Calculated properties

Compound	Symmetry	Case	Theory	Ionization potential (IP) [eV]
(011̄2) rhombohedral CaFe₂Ti₂(PO₄)₆ surface	R3	terminated by CaO (out of CaO₃) over O, from the bulk band edges	r²SCAN	7.70
monoclinic sodium carbonate (Na₂CO₃)	C2/m	(101) slab, terminated by NaCO₂ over O, from the bulk band edges	r²SCAN	4.95
(100) monoclinic FePS surface	P2₁/c	terminated by S over Fe, from the bulk band edges	r²SCAN	5.87
ScSbTe3	Pnma	(101) surface, ending in Sb over half a plane of Te and Te, from the bulk band edges	r2SCAN+rVV10	4.41
BeZnGe2As4	I-4	(110) surface, ending in BeGeAs2 over As, from the bulk band edges	r²SCAN	5.18
monoclinic manganese(IV) selenite (Mn(SeO₃)₂)	P2₁/c	(001) slab, terminated by O over Mn, from the bulk band edges	HSE	8.69
BiNbO4	Cmc21	(010) surface, ending in O over Bi, from the bulk band edges	HSE	7.40
AgInSeS	Cc	(110) surface, ending in Ag over Se, from the bulk band edges	HSE	6.10